First-principles data

N on O's site next to interstitial Zn in wurtzite ZnO (P63mc) (charge +2, spin 1/2, about C1 symmetry) was studied in r2SCAN on HSE06 geometries, where its sum of N atomic spin populations equals 0.60 electrons, its sum of O atomic spin populations equals 0.27 electrons and its sum of Zn atomic spin populations equals 0.12 electrons. Within HSE06, an interstitial Ta atom (Ta_i) in β-silicon nitride (P63/m) (charge 0, spin 1/2, about S6 symmetry) is found to have a sum of N atomic spin populations of 0.22 electrons, a sum of Si atomic spin populations of 0.02 electrons and a sum of Ta atomic spin populations of 0.76 electrons.